When a neutral H interstitial in 3C-SiC (F-43m) (54-atom cell, C-rich) is calculated with PET-OMAD-S+D3(BJ) (machine-learned potential), the formation energy is 1.51 eV.
We ran r2SCAN+D3(BJ) on the Mo_{W}⁰ defect in hexagonal WMoS2Se2 (P-6m2) (24-atom supercell, referenced to the pure elements) (remark: doubtful: it includes the strain energy of another functional's geometry) and found that its formation energy is -0.42 eV.
When the V_{Sn}⁰ defect (site 3 of 3) in triclinic Hf2ZrSn3N8 (P1) (28-atom supercell, referenced to the pure elements) is calculated with PBEsol (remark: doubtful), the formation energy is 7.92 eV.
We ran LAK on the Sr_{i}⁰ defect in rhombohedral ordered Ba0.2Sr0.8 (R-3m) (in the strontium-rich limit, using a cell of 35 atoms) (remark: doubtful: it includes the strain energy of another functional's geometry) and found that its formation energy is 1.90 eV.
We ran PBEsol on the Pt_{Si}⁰ defect (next to 7 Pd and 2 Pt) in orthorhombic PtPd5Si3 (Amm2) (36-atom supercell, referenced to the pure elements) and found that its formation energy is 4.15 eV.
We ran LDA on the V_{Te}⁰ defect (3-fold site) in rhombohedral GeSb2Se2Te2 (R3m) (28-atom supercell, referenced to the pure elements) (remark: doubtful: it includes the strain energy of another functional's geometry) and found that its formation energy is 1.87 eV.
We ran MACE-MPA-0 (machine-learned potential) on the V_{Si}⁰ defect (site 10 of 11) in trigonal GeSi11 (P3m1) (in the silicon-rich limit, using a cell of 36 atoms) and found that its formation energy is 2.81 eV.
When the V_{In}⁰ defect (site 1 of 5) in trigonal In5AlN6 (P3m1) (36-atom supercell, referenced to the pure elements) is calculated with PBEsol, the formation energy is 6.59 eV.
We ran MACE-MPA-0 (machine-learned potential) on a neutral Ta-on-Ti antisite in TiTaSi2 (R-3m) (28-atom cell, from the pure elements) and found that its formation energy is 0.77 eV.
We ran PBEsol on the V_{Si}⁰ defect (site 2 of 4) in orthorhombic ordered Si1.5Ge0.5C (Pmm2) (24-atom supercell, referenced to the pure elements) and found that its formation energy is 0.68 eV.
We ran AM05 on the V_{Sn}⁰ defect in rhombohedral SnTe (R-3m) (+0.75% biaxial (0001) strain, 32-atom supercell, Te-rich conditions) and found that its formation energy is 0.41 eV.
When the V_{Ti}⁰ defect in B2 TiRu (in the ruthenium-rich limit, using a cell of 32 atoms) is calculated with PBE, the formation energy is 2.33 eV.